First-principles data

Task: estimate the r²SCAN result for slip by 1/2[1-10] on (111) in BeSe (F-43m) (in the shuffle set).
Answer: magnitude of the slip displacement vector 3.651 Å

Q: What does r²SCAN give for shear displacement of 1/6[11-2] across the (111) slip plane in BeTe (F-43m) (glide-set plane)?
A: The magnitude of the slip displacement vector is 2.310 Å.

Task: estimate the r²SCAN result for shear displacement of 1/2[110] across the (001) slip plane in CdSe (F-43m) (glide plane in the 1.53 Å interlayer gap).
Answer: magnitude of the slip displacement vector 4.337 Å

Task: estimate the r²SCAN result for shear displacement of 1/2[1-10] across the (111) slip plane in Al3Sc (Pm-3m) (glide plane in the 2.36 Å interlayer gap).
Answer: magnitude of the slip displacement vector 2.890 Å

Q: What does r²SCAN give for shear displacement of 1/6[11-2] across the (111) slip plane in Ni3Si (Pm-3m) (glide plane in the 2.00 Å interlayer gap)?
A: The magnitude of the slip displacement vector is 1.414 Å.

Q: What does r²SCAN give for shear displacement of 1/6[11-2] across the (111) slip plane in GaP (F-43m) (glide set, electron-doped to 10×10²⁰ e⁻/cm³)?
A: The magnitude of the slip displacement vector is 2.226 Å.

Task: estimate the r²SCAN result for slip by 1/3[1-100] on (0001) in SiC (P63mc) (6H polytype, in the glide set).
Answer: magnitude of the slip displacement vector 1.777 Å

Task: estimate the r²SCAN result for shear displacement of 1/3[-12-10] across the (10-10) slip plane in ZnO (P63mc) (1.85 Å between the planes across the cut, both in-plane directions elongated by 2%).
Answer: magnitude of the slip displacement vector 3.300 Å

Task: estimate the r²SCAN result for slip by 1/2[1-10] on (111) in BAs (F-43m) (in the shuffle set, with 10×10²⁰ free holes per cm³).
Answer: magnitude of the slip displacement vector 3.383 Å

Q: What does r²SCAN give for slip on (010) with slip vector [001] in HfSi2 (Cmcm) (cut between planes with d = 1.55 Å, axes chosen so that b > a > c)?
A: The magnitude of the slip displacement vector is 3.641 Å.

Task: estimate the r²SCAN result for shear displacement of 1/2[1-10] across the (111) slip plane in ZnS (F-43m) (shuffle set, free-electron concentration of 10×10²⁰ cm⁻³).
Answer: magnitude of the slip displacement vector 3.812 Å

Task: estimate the r²SCAN result for shear displacement of 1/3[-1-123] across the (11-22) slip plane in Sc (P63/mmc).
Answer: magnitude of the slip displacement vector 6.176 Å

Q: What does r²SCAN give for shear displacement of 1/6[11-2] across the (111) slip plane in C (Fd-3m) (glide set, ε_∥ = −2% (biaxial, in the slip plane, tension positive))?
A: The magnitude of the slip displacement vector is 1.424 Å.

Q: What does r²SCAN give for shear displacement of 1/2[1-10] across the (111) slip plane in InP (F-43m) (shuffle set, free-electron concentration of 2×10²⁰ cm⁻³)?
A: The magnitude of the slip displacement vector is 4.177 Å.

Task: estimate the r²SCAN result for shear displacement of 1/2[1-11] across the (110) slip plane in V (Im-3m) (stretched by 3% perpendicular to the plane, with the work term for that constant stress included).
Answer: magnitude of the slip displacement vector 2.583 Å

Task: estimate the r²SCAN result for shear displacement of 1/6[11-2] across the (111) slip plane in BN (F-43m) (glide set, hole-doped to 2×10²⁰ h⁺/cm³).
Answer: magnitude of the slip displacement vector 1.474 Å